Within DFT-HSE06, a substitutional zirconium impurity at the hafnium site (site 3 of 4) in Hf4Cr3C2N5 (R3m) (8.33% Zr doping) is found to have a total spin magnetic moment of the cell of 21.94 μB and a largest local magnetic moment (spin contribution) of 2.552 μB.

an Ag4CuIn(11-20) slab (P3m1) (film 4.4 angstroms in thickness) was studied in DFT-r2SCAN, where its E_surf equals 0.89 J/m^2.

InGa4AsSb4 (Cm) was studied in DFT-HSE06, where its closest atom–atom distance equals 2.486 Å.

Within DFT-HSE06, a neutral W vacancy (site 1 of 4) in Ta2W4CN5 (P3m1) (48-atom cell) is found to have a density of states within about 0.4 eV of the Fermi energy of 0.244 states/eV per atom.

Within DFT-r2SCAN, a neutral germanium-site vacancy (site 2 of 2) in YGe2TaO8 (I-4m2) (supercell size: 36 atoms) is found to have a mean outward NN displacement Δr around the defect of 0.070 Å and a largest displacement of a host atom of 0.322 Å.

Within DFT-HSE06, the (11-20) surface of KGeVCl6 (P312) (13.0 Å film) is found to have a theoretical band gap of 2.37 eV.

The (11-20) surface of Cd2HgSSe2 (P3m1) (6.4 Å film) was studied in DFT-HSE06, where its theoretical minimum direct band gap equals 2.069 eV.

Within DFT-PBEsol, a substitutional sodium impurity at the tin site in rutile tin(IV) oxide (P4_2/mnm) (25% Na doping) is found to have a total spin magnetic moment of the cell of 3 μB and a largest local magnetic moment (spin contribution) of 0.691 μB.

Within PET-OMAD-S (machine-learned potential), neutral antisite niobium on the tungsten sublattice in ZrNbW4 (F-43m) (24-atom cell, μi = μi(pure element)) is found to have a formation energy E_f of 0.30 eV.

Within DFT (LDA), CuCdHgAlS4 (I-4) is found to have an average electron effective mass of 0.11 m0.

Within r2SCAN+SOC, a MgGa2(0001) slab (P6_3/mmc) (film 6.8 angstroms in thickness) (remark: doubtful: the cells may differ in a second way, such as a distortion that only some of them made, so their differences needn't come from the stated change) is found to have a vacuum work function of 3.84 eV.

an AgZnGa(110) slab (I4mm) (film 12.2 angstroms in thickness) was studied in PET-OMAD-S (machine-learned potential), where its E_surf equals 0.49 J/m^2.